At the PET-MAD-S 1.6 (machine-learned potential) level, a (001)-oriented intermetallic Ti3V surface in #63 (8.5 Å thick film) shows a surface energy σ of 2.07 J m⁻². According to TM, a Bi atom occupying a Ge lattice site (Bi_Ge) in wurtzite-stannite CdCu2GeS4 (site fraction 1/4) (remark: doubtful: it includes the strain energy of another functional's geometry) has a substitutional energy of 1.53 eV.